Simulation summary

With DFT (r2SCAN), we obtain for TiVO4 (space group C2/m) (remark: the magnetic order is undecided) a net magnetic moment μ of 0.17 μB/atom. Calculations on Nd5Zn4Cl2 (space group I4/mmm) with r2SCAN+rVV10 yield a ΔE<sub>f</sub> of -0.87 eV per atom. Calculations on a (110)-oriented surface of Co<sub>15</sub>AuGa<sub>16</sub> intermetallic (space group No. 225) with DFT (r2SCAN) yield a surface formation energy of 1.46 J/m^2. Calculations on LaLuO3 (space group Pnma) with DFT (r2SCAN) yield a ΔE<sub>f</sub> of -3.78 eV per atom. With r2SCAN+rVV10, we obtain for a (211)-oriented surface of As<sub>2</sub>Sr<sub>4</sub>Te (space group No. 122) (remark: perhaps lowered by a distortion) a surface formation energy of 0.77 J/m^2. Calculations on B<sub>4</sub>C<sub>8</sub>Mo<sub>3</sub>Nb<sub>4</sub>Ta<sub>5</sub> (space group No. 38) with DFT (r2SCAN) yield a cell volume per atom of 11.0 Å3/atom. With DFT (r2SCAN), we obtain for Lu<sub>6</sub>Ta<sub>3</sub>C<sub>8</sub> (lutetium tantalum carbide) (space group No. 162) a G-modulus of 135 GPa and a tensile modulus of 323 GPa. Calculations on AgAu<sub>2</sub>LiO<sub>6</sub>Ti<sub>2</sub> (space group No. 40) with DFT (r2SCAN) yield a computed bandgap of 1.17 eV. Calculations on SeTe<sub>2</sub>Zn<sub>3</sub> (space group No. 9) with r2SCAN+rVV10 yield a G-modulus of 27 GPa and a tensile modulus of 69 GPa. With DFT (r2SCAN), we obtain for a (111)-oriented surface of Mn<sub>2</sub>Pd<sub>6</sub>B (manganese palladium boride) (space group No. 225) a surface formation energy of 1.57 J/m^2. Calculations on a (010)-oriented surface of As<sub>2</sub>BeGe (space group No. 29) with DFT (r2SCAN) yield an ionization potential (IP) of 5.33 eV. With r2SCAN+rVV10, against HSE06's band edges, we obtain for antimony on the tellurium site (SbTe) in chalcopyrite AlLiTe<sub>2</sub> a donor transition level below the conduction band minimum of 2.60 eV, an acceptor charge transition level referenced to the VBM of 1.27 eV, a depth of the defect's deepest level from the nearer band edge of 1.27 eV, an acceptor PL peak energy of 1.44 eV and a classical energy barrier to non-radiative capture at the defect of 1.43 eV. Calculations on S<sub>4</sub>SiSn<sub>2</sub> (space group No. 14) with r2SCAN+rVV10 yield a G-modulus of 10 GPa and a tensile modulus of 24 GPa. With DFT (r2SCAN), we obtain for TaSi2P4 (space group P63/mmc) a ΔE<sub>f</sub> of -0.37 eV per atom. Calculations on La<sub>2</sub>N<sub>2</sub>O<sub>2</sub>Si (space group No. 62) with DFT (r2SCAN) yield a crystal density of 6.08 g/cc, a decomposition energy ΔE<sub>d</sub> (compound minus competing phases) of 64 meV per atom and a cohesive energy per atom of 6.47 eV per atom. Calculations on K<sub>2</sub>Au<sub>2</sub>TiTe<sub>4</sub> (potassium gold titanium telluride) (space group No. 23) with r2SCAN+rVV10 yield a crystal density of 6.00 g/cc, a decomposition energy ΔE<sub>d</sub> (compound minus competing phases) of 111 meV per atom and a cohesive energy per atom of 3.37 eV per atom.